First-principles data

r²SCAN+rVV10 predicts that MgCp2 adsorbed on bare InP(110) (coverage 0.68 per nm², intact) (remark: partly dissociated, with a bond stretched by over 18%) has a shortest Mg_ads–P_surf bond distance of 2.50 Å, a shortest C_ads–In_surf bond distance of 2.42 Å, a largest Δd(Mg-C) on adsorption of 1.457 Å and a largest change in C-C bond length on adsorption of -0.029 Å. HSE06 on r²SCAN geometries gives an O atom (bonded to 4 In; 3.83 Å from the defect) at interstitial H (charge +1; as a hydroxyl; nearest metals In at 2.7 Å, In at 2.7 Å, In at 2.8 Å, Ga at 3.1 Å and In at 3.5 Å) in amorphous ternary oxide containing indium and gallium in a mole ratio of 3 to 1 (remark: such values missed their lab check; a learned potential made the glass) a ¹⁷O quadrupolar coupling constant C_Q of 3.40 MHz. LC-ωPBE-D3(BJ)/SMD//B3LYP-D4 gives the combined attack of HF and H3O⁺ on an InF2(H2O)-OIn(OH)2(H2O) cluster representing In2O3 with In–O bond rupture in aqueous medium (3 further explicit waters, etchant at 1 mol/L, its parts already together, an alternative to the lowest path found, a path on which the metal first binds the new group) (remark: this method missed its lab check; the metal has fewer neighbors than in many solids, so may react far more easily than its film; the metal may hold too few waters; ωB97M-V's barriers on metals are below measured ones; forms with a further bridge, which can be much lower, were left out) a Gibbs free energy of activation ΔG‡ at 25 °C for the greatest climb from the reactants or any previously reached minimum of 50.0 kJ mol⁻¹. r²SCAN gives W5Si3 [I4/mcm] (W5Si3-type structure, in shear on (110) along [1-11], other stresses relaxed) a change in volume when sheared to 1.4% strain of 0.0 %, a change in volume when sheared to 3.5% strain of 0.1 %, a change in volume when sheared to 7% strain of 0.3 %, a change in volume when sheared to 10.5% strain of 0.8 %, a change in volume when sheared to 14% strain of 1.4 % and a change in volume when sheared to 17.5% strain of 2.1 %. PBEsol on rescaled r²SCAN geometries predicts that a free-standing 1.7 nm thick (100) film of Al2Au [Fm-3m] (11 atomic layers, both faces Al-terminated, 300 K, current along [011]) (remark: not checked against measurements) has a conductance per unit width in the ballistic limit of 15.6 G₀/nm, a G_ballistic/A of 0.712 ×10¹⁵ S/m², an area-normalized ballistic conductance relative to bulk of 0.993 and a fraction of bulk conductivity at the same constant scattering time of 0.824. HSE06 on r²SCAN geometries predicts that an O atom (bonded to 1 In and 2 Ga; 3.25 Å from the defect) at interstitial H (charge +1; as a hydroxyl; nearest metals Ga at 2.4 Å, Ga at 2.6 Å, Ga at 2.7 Å, In at 2.8 Å and In at 2.9 Å) in amorphous ternary oxide containing indium and gallium in a mole ratio of 1 to 5 (remark: such values missed their lab check; a learned potential made the glass) has a ¹⁷O quadrupolar coupling constant C_Q of 5.22 MHz. r²SCAN gives an O atom (bonded to 1 Ga and 2 Zn; 3.15 Å from the defect) at interstitial H (charge -1; as H on metal; nearest metals Zn at 1.6 Å, Ga at 1.9 Å, Ga at 2.9 Å, Ga at 2.9 Å and Ga at 3.0 Å) in amorphous ternary oxide containing gallium and zinc in a mole ratio of 2 to 1 (remark: such values missed their lab check; a learned potential made the glass; usually not the lowest form at this charge) a ¹⁷O quadrupolar coupling constant C_Q of 4.73 MHz and an asymmetry parameter η of the electric field gradient tensor of 0.54. LAK on r²SCAN geometries predicts that La_Sr-doped cubic SrTiO3 (Pm-3m) at 3.7% Sr-site occupancy (6.2×10^20 cm^-3) (periodic array of neutral dopants, at the undoped r2SCAN lattice, no spin-orbit coupling) (remark: the same calculation in HSE06 missed its lab check; forms that distort the whole host were lower) has a Fermi level relative to the valence band maximum of 2.667 eV, an electron Drude effective mass of 0.759 m0 and an unscreened plasma frequency of 1.06 eV. r²SCAN+rVV10 predicts that one Cu adatom on the Al(111) surface biaxially compressed by 1.5% (remark: this method missed its lab check on metal adatoms) has an adatom binding energy relative to the free atom (negative = bound) of -3.052 eV. r²SCAN gives the scandium-tin pair (Sc_Hf–Sn_Hf) in baddeleyite-type HfO2 (charge -1) a Bader charge of one O atom 0.9 Å from the defect center of -1.32 e, an average partial charge from Bader analysis of 2 oxygen atoms 2.2 Å away from the defect center of -1.29 e, a Bader charge of one O atom 2.4 Å from the defect center of -1.29 e, an average partial charge from Bader analysis of 2 oxygen atoms 2.8 Å away from the defect center of -1.35 e, a Bader charge of one Hf atom 3.0 Å from the defect center of 2.64 e and an average partial charge from Bader analysis of 2 oxygen atoms 3.0 Å away from the defect center of -1.35 e. HSE gives the beryllium–vacancy pair (Be_C–V_C) in cubic diamond (C) (net spin 1 μB at charge -1 and 2 μB at charge -2) (remark: such values missed their lab check) a FWHM at 0 K of the luminescence from electron capture by a centre of charge -1 of 0.21 eV and a luminescence band width at 0 K for capture of a hole by the defect with charge -2 of 0.10 eV. r²SCAN + T-matrix and Boltzmann transport gives Nb on Ga's site in ZnInGaO4 [R3m] (ordered model, charge +2, no free-carrier scattering, 1e20 defects/cm³) (remark: this method missed its lab check on dopants that give free carriers; the defect's scattering is probably a little low; the real, disordered material conducts heat much less well) a mean phonon-defect scattering rate τ⁻¹ at a frequency of 1.5 THz of 1.1 ns⁻¹. GGA-PBEsol gives Zr at the coincidence interface of Mo(110) with bcc Ta(110) (one solute atom per 0.63 nm², matched at 9:8 surface cells, rotated by 19.5°, Ta strained by 1.1% and 1.1%) (remark: the same calculation in r2SCAN missed its lab check; an idealized interface, with no sites tried inside the Ta; an atom of the conductor has entered the other material) a Rice-Wang change in work of separation per solute atom, solute on the Mo fracture surface (negative if embrittling) of -1.08 eV. r²SCAN + T-matrix and Boltzmann transport predicts that sodium incorporated on the gallium sublattice in cubic GaSb (charge -2, Na relaxed off the site, like an interstitial beside a vacancy, no free-carrier scattering, 1e20 defects/cm³) (remark: this method missed its lab check on dopants that give free carriers) has an average defect scattering rate of 0.5 THz phonons from mass contrast alone of 0.0083 ns⁻¹, an average defect scattering rate of 1 THz phonons from mass contrast alone of 0.17 ns⁻¹, an average defect scattering rate of 1.5 THz phonons from mass contrast alone of 2.2 ns⁻¹, an average defect scattering rate of 2 THz phonons from mass contrast alone of 11 ns⁻¹ and an average defect scattering rate of 3 THz phonons from mass contrast alone of 1.7 ns⁻¹. r²SCAN gives a Si3≡C• dangling bond near the Al2O3/4H-SiC(0001) interface (0.9 Å into the 4H-SiC from interface 2, the C face, (000-1), of 4H-SiC against Al2O3, total charge 0, reaction: C-H → bare C + H on a nearby anion) (remark: one path at one site in one model; a higher saddle may be missing; only H's modes are counted, with one too many at the saddle; the same calculation in HSE06 missed its lab check) a vibrational zero-point term in the forward activation barrier for ¹H of 0.013 eV, a ΔZPE of the forward barrier for D of 0.009 eV, a ZPE(transition state) − ZPE(final state) for hydrogen of 0.004 eV, a ZPVE correction to the reverse reaction barrier with D of 0.003 eV, a ZPE correction to ΔE_rxn with ordinary hydrogen (protium) of 0.009 eV and a zero-point energy contribution to ΔE of reaction, with deuterium of 0.006 eV. RPBE on r²SCAN geometries gives one impact of a neutral 50 eV Ar atom on HCl-dosed β-Si3N4(0001) (5.3 nm⁻² HCl on 6.0 nm⁻² NH2 and 6.0 nm⁻² NH) (incident along the normal, aimed at a point 0.1 Å from the highest Si atom, on a line that passes 1.22 Å from H 4.1 Å above the top and 0.33 Å from H 3.1 Å above the top, slab at 0 K, at the moment of the greatest force on the projectile) (remark: not checked against measurements; one trajectory, not a mean) a potential energy referenced to the undisturbed surface and a distant projectile of 10.37 eV.